DFT results

Q: What does vdW-DF-cx give for Pb2Sn2SeSTe2 (Pm)?
A: The E_mix (ref. PbSnSTe and PbSnSeTe, both P21/m) is 2.873 meV atom⁻¹.